DFT results

At the GGA-PBEsol level, a Ge substitutional on Al (next to 9 Al and 3 Cu) in Al3Cu (P-3m1, trigonal) (1/27 substitution) shows a ΔE_sub of 0.40 eV.
At the r²SCAN level, a Sb substitutional on In in PbInTe2 (R-3m, rhombohedral) (1/7 substitution) (remark: doubtful: it includes the strain energy of another functional's geometry) shows a ΔE_sub of 0.79 eV.
According to GGA-PBEsol, substitutional Ge in A7 Sb (1/32 substitution) has a ΔE_sub of 0.12 eV.
At the GGA-PBEsol level, a Mg substitutional on Y (site 3 of 3) in InSc2Y3N6 (P3m1, trigonal) (1/9 substitution) shows a ΔE_sub of 3.02 eV.